DFT results

Crystal, Case, Method, Remark, ¹⁷O C_Q [MHz]
amorphous InGaZnO4, "O atom (bonded to 1 In and 2 Ga; 3.90 Å from the defect) at interstitial H (charge +1; as a hydroxyl; nearest metals Ga at 2.4 Å, Zn at 2.5 Å, Zn at 2.7 Å, Zn at 2.8 Å and Ga at 3.0 Å)", LAK on r²SCAN geometries, such values missed their lab check; a learned potential made the glass, 5.22